Calculated properties

[ωB97M-V] gas-phase reaction BMe2(iBu) → BHMe2 + Me2C=CH2: imaginary frequency of the transition state (absolute value) = 357 cm⁻¹, C-H distance of the breaking bond at the TS = 1.786 Å, B-C distance of the breaking bond at the TS = 1.786 Å, r‡(B···H), forming = 1.240 Å